DFT results

r2SCAN+rVV10 gives InPd₄Sb₁₂ (Im3̄, #204) a compression modulus of 81 GPa.
r2SCAN+rVV10 predicts that SnCa₂Sb₄ (P4̄m2, #115) has a volume of 29.9 A^3/atom.
DFT-r2SCAN predicts that Sr3Si2B6O16 (P-1) has a heat of formation of -2.97 eV per atom.
DFT-r2SCAN gives Rh₃MnSc₂ (P3̄m1, #164) a minimum Sc–Rh interatomic distance of 2.67 Å and a minimum Mn–Rh interatomic distance of 2.72 Å.